DFT results

| Compound | Symmetry | System | Functional | Remark | Result |
|---|---|---|---|---|---|
| clean (110) surface of tungsten | - | C atom (in C2H5Al; bonded to 2 H, C and Al) of reacted AlEt3 (split into C2H5Al (on W) and 2 × C2H5 (on W)), adsorbate coverage of 0.88 per nm² | r²SCAN on r²SCAN+rVV10 geometries | other products may be lower | Bader charge of C (ground state) -0.64 e |
| gaseous butylphosphonic acid (BuPO3H2) | - | C atom (bonded to 2 H and 2 C; C-C 1.52 to 1.53 Å), single molecule in vacuum | r²SCAN on r²SCAN+rVV10 geometries | - | Bader charge of C (ground state) 0.06 e; Bader charge of C (with the core hole, counting its charge) -1.05 e |
| α-cristobalite SiO2(101) with 4.9 single silanols per nm² | - | C atom (in C4H13N2Zr; bonded to 3 H and N; C-N 1.44 Å) of the adsorbed product of the step O-Zr(NMe2)3* → O-ZrH(NMe2)2* + MeN=CH2 (earlier: Zr(NMe2)4 binds at O-H and loses NMe2 as HNMe2), coverage 0.61 per nm² | r²SCAN on r²SCAN+rVV10 geometries | the product may have lower forms | Bader charge of C (ground state) 0.33 e; Bader charge of C (with the core hole, counting its charge) -0.78 e; adsorbate's gain of Bader electrons with the core hole (which overstates the charge transfer) 0.11 |
| HfO₂(1̄11) (monoclinic, hydroxylated, 2.3 terminal OH nm⁻² + 2.3 bridging OH nm⁻²) | - | C atom (in C3H9HfO3; bonded to 3 H and O; one of 3 alike) of the adsorbed product of the step O-H* + Hf(OMe)4 → O-Hf(OMe)3* + MeOH, adsorbate coverage of 0.76 per nm² | r²SCAN on r²SCAN+rVV10 geometries | the product may have lower forms | Bader charge of C (ground state) 0.58 e; Bader charge of C (with the core hole, counting its charge) -0.52 e; adsorbate's gain of Bader electrons with the core hole (which overstates the charge transfer) 0.19; range of the initial-state C 1s shifts over the like atoms (highest less lowest) 0.27 eV |
| (2×2)-O/Ru(0001) (0.25 ML, hcp hollow) | - | C atom (bonded to 3 H and C; one of 3 alike) of intact adsorbed tBuNH2, adsorbate coverage of 0.99 per nm² | r²SCAN on r²SCAN+rVV10 geometries | - | Bader charge of C (ground state) -0.03 e; range of the initial-state C 1s shifts over the like atoms (highest less lowest) 0.27 eV |
| AlN(0001) with three NH₂ and one NH₃ per four outermost Al atoms, one on each | - | C atom (in CHF2; bonded to H and 2 F, and to N of the surface) of reacted CF2 (turned into CHF2 (with H from the slab, on N)), adsorbate coverage of 1.00 per nm² | r²SCAN on r²SCAN+rVV10 geometries | the slab has an unscreened polarization field; other products may be lower | Bader charge of C (ground state) 1.51 e; Bader charge of C (with the core hole, counting its charge) 0.39 e; adsorbate's gain of Bader electrons with the core hole (which overstates the charge transfer) 0.95 |
| surface-hydroxylated (0001) α-Al₂O₃ (areal density of bridging OH = 15.3 nm⁻²) | - | C atom (in C8H8O2Ru; bonded to H, 2 C and Ru; C-C 1.41 to 1.45 Å, C-Ru 2.19 Å; one of 2 alike) of the adsorbed product of the step Ru(chd)(CO)3 → Ru(chd)(CO)2* + CO (chd = 1,3-cyclohexadiene), adsorbate coverage of 0.73 per nm² | r²SCAN on r²SCAN+rVV10 geometries | the product may have lower forms | Bader charge of C (ground state) -0.18 e; Bader charge of C (with the core hole, counting its charge) -1.23 e; adsorbate's gain of Bader electrons with the core hole (which overstates the charge transfer) 0.12; range of the initial-state C 1s shifts over the like atoms (highest less lowest) 0.06 eV |
| TiN(111), with a full layer of O in the places of the next N, and H on one O in three | - | C atom (bonded to O and 2 C, and to Ti of the surface) of intact adsorbed hexafluoroacetylacetone (enol), coverage 1.08 per nm² | r²SCAN on r²SCAN+rVV10 geometries | an idealized termination; a bond of the surface opens | Bader charge of C (ground state) 0.37 e; Bader charge of C (with the core hole, counting its charge) -0.59 e; adsorbate's gain of Bader electrons with the core hole (which overstates the charge transfer) 0.59 |
| clean (111) surface of iridium | - | C atom (bonded to 3 H and C) of intact adsorbed acetic acid, adsorbate coverage of 0.98 per nm² | r²SCAN on r²SCAN+rVV10 geometries | the hole is probably overscreened in this small cell; a charge-transfer final state, so the main line may lie higher | Bader charge of C (with the core hole, counting its charge) -1.12 e; adsorbate's gain of Bader electrons with the core hole (which overstates the charge transfer) 0.46 |
| clean NiSi(010) (Pnma setting, b the shortest axis) | - | C atom (in C5H5; bonded to H and 2 C, and to Ni of the surface; one of 4 alike) of reacted MgCp2 (split into C5H5Mg (on Ni) and C5H5 (on Ni and Si)), adsorbate coverage of 0.89 per nm² | r²SCAN on r²SCAN+rVV10 geometries | the thin slab distorts; the surface is metastable, as it has a lower form; other products may be lower | Bader charge of C (ground state) -0.07 e; Bader charge of C (with the core hole, counting its charge) -1.24 e; adsorbate's gain of Bader electrons with the core hole (which overstates the charge transfer) 0.74; range of the initial-state C 1s shifts over the like atoms (highest less lowest) 0.20 eV |
| HfZrO₄ | Pc, monoclinic | C(O)-F(O), polar orthorhombic phase, Hf and Zr in alternate (001) planes, charge +1, on the O site with 2 Zr at 2.04 to 2.16 Å and 1 Hf at 2.13 Å and the O site with 2 Hf at 2.04 to 2.13 Å and 1 Zr at 2.17 Å, atom: C with 1 O at 1.60 Å, 2 Zr at 2.15 to 2.17 Å and 2 Hf at 2.28 to 2.77 Å, part of the defect | DFT (r2SCAN) | - | Bader charge of C (ground state) -1.02 e |
| clean (110) surface of molybdenum | - | C atom (bonded to H, 2 C and Zr; one of 5 alike) of intact adsorbed ZrCp(NMe2)3, adsorbate coverage of 0.89 per nm² | r²SCAN on r²SCAN+rVV10 geometries | the hole is probably overscreened in this small cell; a charge-transfer final state, so the main line may lie higher | Bader charge of C (with the core hole, counting its charge) -1.28 e; adsorbate's gain of Bader electrons with the core hole (which overstates the charge transfer) 0.84 |